crystal & symmetry & method & result \\
\hline
CdCrPuO$_{6}$ & P$\bar{3}$1c & r2SCAN shifted to the HSE06 gap & refractive index at long wavelengths 2.69; electronic permittivity 7.24; refractive index at 589 nm 2.21; birefringence at long wavelengths 0.591; birefringence at 589 nm 0.508; onset of direct absorption at 1 per μm 1.69 eV \\
C14H6BiClN2O4 & P-1 & r2SCAN+rVV10 shifted to the HSE06 gap & refractive index at long wavelengths 2.00; electronic permittivity 4.01; refractive index at 589 nm 2.11; birefringence at long wavelengths 0.554; birefringence at 589 nm 0.675; Abbe number 12 \\
In$_{4}$SnSe$_{8}$ & R3m & r2SCAN+rVV10 shifted to the HSE06 gap & refractive index at long wavelengths 2.94; electronic permittivity 8.62; refractive index at 589 nm 3.12; birefringence at long wavelengths 0.027; birefringence at 589 nm 0.060; onset of direct absorption at 1 per μm 0.84 eV \\
CsK5I6 & C2/m & r2SCAN+rVV10 shifted to the HSE06 gap & refractive index at long wavelengths 1.72; electronic permittivity 2.96; refractive index at 589 nm 1.76; birefringence at long wavelengths 0.000; birefringence at 589 nm 0.000; Abbe number 27 \\
TlInP$_{2}$Se$_{6}$ & P$\bar{1}$ & r2SCAN+rVV10 shifted to the HSE06 gap & refractive index at long wavelengths 2.79; electronic permittivity 7.77; refractive index at 589 nm 3.13; birefringence at long wavelengths 0.366; birefringence at 589 nm 0.499; onset of direct absorption at 1 per μm 2.45 eV \\
C$_{14}$H$_{10}$N$_{2}$O$_{4}$PtS$_{4}$ & P$\bar{1}$ & r2SCAN+rVV10 shifted to the HSE06 gap & refractive index at long wavelengths 2.13; electronic permittivity 4.52; refractive index at 589 nm 2.26; birefringence at long wavelengths 0.865; birefringence at 589 nm 1.093; onset of direct absorption at 1 per μm 1.74 eV \\
C$_{12}$H$_{10}$Dy$_{2}$O$_{16}$ & P$\bar{1}$ & r2SCAN+rVV10 shifted to the HSE06 gap & refractive index at long wavelengths 1.73; electronic permittivity 2.99; refractive index at 589 nm 1.76; birefringence at long wavelengths 0.193; birefringence at 589 nm 0.219; Abbe number 30 \\
CsKPdH$_{4}$ & I$\bar{4}$m2 & r2SCAN shifted to the HSE06 gap & refractive index at long wavelengths 1.72; electronic permittivity 2.95; refractive index at 589 nm 1.77; birefringence at long wavelengths 0.037; birefringence at 589 nm 0.026; Abbe number 17 \\